Simulation summary

| crystal | space group | theory | result |
|---|---|---|---|
| V2NaCl8 | C2/m | r2SCAN meta-GGA | average spin moment per V atom including induced moments 1.5 Bohr magnetons |
| AuIrLa2 | R-3m | r2SCAN meta-GGA | real part of the dielectric function at 633 nm -7.9; imaginary part of the relative permittivity at 633 nm 17 |
| Sr6AsN2Cl3 | C2/m | r²SCAN+rVV10 | E_hull 49 meV per atom; E_coh 4.14 eV/atom; ρ 4.01 g/cm3 |
| Li3Ce2TiSe6 | C2/m | r2SCAN meta-GGA | magnetization M 0.00 Bohr magnetons per atom |